Simulation summary

When BeSi<sub>4</sub>O<sub>9</sub> [C2] is calculated with HSE06 hybrid DFT, the calculated direct gap E<sub>g</sub>^dir is 7.75 eV, the calculated density is 2.59 g/cm3 and the energy above the convex hull of competing phases is 23 meV per atom.

When SnScS<sub>2</sub>Br [Pnma] is calculated with HSE06 hybrid DFT, the calculated direct gap E<sub>g</sub>^dir is 2.05 eV and the calculated fundamental gap including spin–orbit effects is 1.74 eV.

We ran HSE06 hybrid DFT on MgSrB<sub>2</sub>O<sub>5</sub> [P2<sub>1</sub>/c] and found that its calculated direct gap E<sub>g</sub>^dir is 6.65 eV.

When Bi<sub>3</sub>NaO<sub>3</sub>SICl [P2<sub>1</sub>/m] is calculated with HSE06 hybrid DFT, the calculated direct gap E<sub>g</sub>^dir is 2.02 eV.

When ZnScPO<sub>4</sub>F<sub>2</sub> [Pna2<sub>1</sub>] is calculated with HSE06 hybrid DFT, the calculated direct gap E<sub>g</sub>^dir is 6.86 eV, the calculated density is 3.85 g/cm3 and the energy above the convex hull of competing phases is 79 meV per atom.

When barium platinate (BaPtO3) [C2/m] is calculated with HSE06 hybrid DFT, the calculated direct gap E<sub>g</sub>^dir is 3.76 eV.

When Ga<sub>2</sub>PbO<sub>4</sub> [Ama2] is calculated with HSE06 hybrid DFT, the calculated direct gap E<sub>g</sub>^dir is 4.80 eV and the calculated fundamental gap including spin–orbit effects is 4.54 eV.

We ran HSE06 hybrid DFT on MgTe6O13 [R-3] and found that its calculated direct gap E<sub>g</sub>^dir is 4.37 eV and its calculated fundamental gap including spin–orbit effects is 4.20 eV.

We ran HSE06 hybrid DFT on InB3O5 [P212121] and found that its calculated direct gap E<sub>g</sub>^dir is 1.32 eV, its calculated fundamental gap including spin–orbit effects is 1.34 eV, its calculated density is 3.18 g/cm3 and its energy above the convex hull of competing phases is -9 meV per atom.

We ran HSE06 hybrid DFT on Ba<sub>3</sub>Pb<sub>2</sub>B<sub>3</sub>O<sub>9</sub>Br [C222<sub>1</sub>] and found that its calculated direct gap E<sub>g</sub>^dir is 4.24 eV.

We ran HSE06 hybrid DFT on MgBa<sub>3</sub>Si<sub>2</sub>O<sub>8</sub> [P-3m1] and found that its calculated direct gap E<sub>g</sub>^dir is 6.74 eV.

In experiments on In2CdS4 (Fd-3m), the smallest direct gap is 2.62 eV (300 K, absorption). When cadmoindite (In<sub>2</sub>CdS<sub>4</sub>) is calculated with HSE06 hybrid DFT, the calculated direct gap E<sub>g</sub>^dir is 2.43 eV.

When LaO<sub>2</sub>H<sub>2</sub>F [P2<sub>1</sub>/m] is calculated with HSE06 hybrid DFT, the calculated direct gap E<sub>g</sub>^dir is 6.30 eV and the calculated fundamental gap including spin–orbit effects is 6.28 eV.

When Ag<sub>2</sub>LiSbS<sub>4</sub> [I-4] is calculated with HSE06 hybrid DFT, the calculated direct gap E<sub>g</sub>^dir is 1.85 eV and the calculated fundamental gap including spin–orbit effects is 1.84 eV.

When HfGaOSe<sub>2</sub> [R3m] is calculated with HSE06 hybrid DFT, the calculated direct gap E<sub>g</sub>^dir is 2.58 eV and the calculated fundamental gap including spin–orbit effects is 2.12 eV.

When Al<sub>3</sub>SbP<sub>2</sub> [I-4m2] is calculated with HSE06 hybrid DFT, the calculated direct gap E<sub>g</sub>^dir is 1.83 eV and the calculated fundamental gap including spin–orbit effects is 1.43 eV.

When Ba<sub>2</sub>GeSiN<sub>4</sub> [Cmc2<sub>1</sub>] is calculated with HSE06 hybrid DFT, the calculated direct gap E<sub>g</sub>^dir is 2.44 eV.

Experimentally, BiLiO3 (Pccn) has an optical gap of 1.7 eV (diffuse reflectance). When BiLiO<sub>3</sub> [C2/m] is calculated with HSE06 hybrid DFT, the calculated direct gap E<sub>g</sub>^dir is 2.85 eV and the calculated density is 6.83 g/cm3.

When Hf<sub>2</sub>Y<sub>3</sub>CsO<sub>9</sub> [R-3m] is calculated with HSE06 hybrid DFT, the calculated direct gap E<sub>g</sub>^dir is 4.28 eV.

We ran r2SCAN meta-GGA on WNa<sub>5</sub>SbSe<sub>8</sub> [C2] and found that its calculated direct gap E<sub>g</sub>^dir is 1.58 eV.

When RbSnGeSiP3 [I4/m] is calculated with HSE06 hybrid DFT, the calculated direct gap E<sub>g</sub>^dir is 1.85 eV.

Experiment gives ZnSiP2 (I-42d) a smallest direct gap of 2.96 eV (298 K). Experiment gives ZnSiP2 (chalcopyrite, I-42d) a density of 3.35 g/cm³ (pycnometric). When ZnSiP<sub>2</sub> [Pca2<sub>1</sub>] is calculated with HSE06 hybrid DFT, the calculated direct gap E<sub>g</sub>^dir is 2.18 eV, the calculated density is 3.38 g/cm3 and the energy above the convex hull of competing phases is -142 meV per atom.

We ran r2SCAN meta-GGA on MoB<sub>2</sub>O<sub>6</sub> [P2/c] and found that its calculated direct gap E<sub>g</sub>^dir is 2.47 eV.

When AgGePH3I3 [Cc] is calculated with HSE06 hybrid DFT, the calculated direct gap E<sub>g</sub>^dir is 2.32 eV, the calculated density is 3.77 g/cm3 and the energy above the convex hull of competing phases is -10 meV per atom.

When Sn<sub>3</sub>HgCa<sub>2</sub>As<sub>2</sub>Se<sub>2</sub> [P-3m1] is calculated with HSE06 hybrid DFT, the calculated direct gap E<sub>g</sub>^dir is 0.56 eV.

We ran HSE06 hybrid DFT on PbBaSi<sub>3</sub>O<sub>9</sub> [P-6c2] and found that its calculated direct gap E<sub>g</sub>^dir is 4.33 eV.

When Sr<sub>2</sub>Ba<sub>4</sub>C<sub>9</sub> [C2/m] is calculated with HSE06 hybrid DFT, the calculated direct gap E<sub>g</sub>^dir is 0.87 eV and the calculated fundamental gap including spin–orbit effects is 0.87 eV.

When InCdHgLiS<sub>4</sub> [P2/m] is calculated with HSE06+D3, the calculated direct gap E<sub>g</sub>^dir is 2.09 eV, the calculated fundamental gap including spin–orbit effects is 2.08 eV, the calculated density is 5.18 g/cm3 and the energy above the convex hull of competing phases is 79 meV per atom.

When Sn<sub>2</sub>KRbO<sub>3</sub> [P2<sub>1</sub>3] is calculated with HSE06 hybrid DFT, the calculated direct gap E<sub>g</sub>^dir is 1.97 eV and the calculated fundamental gap including spin–orbit effects is 1.83 eV.

We ran HSE06+D3 on H<sub>6</sub>Si<sub>2</sub>C<sub>2</sub>O<sub>3</sub> [P321] and found that its calculated direct gap E<sub>g</sub>^dir is 6.70 eV, its calculated density is 1.37 g/cm3 and its energy above the convex hull of competing phases is 41 meV per atom.

When Ga<sub>7</sub>Cs<sub>3</sub>Si<sub>6</sub>Sb<sub>4</sub> [F-43m] is calculated with HSE06 hybrid DFT, the calculated direct gap E<sub>g</sub>^dir is 0.82 eV.

When Ca3CdO4 [Pm-3m] is calculated with HSE06 hybrid DFT, the calculated direct gap E<sub>g</sub>^dir is 3.46 eV and the calculated fundamental gap including spin–orbit effects is 2.62 eV.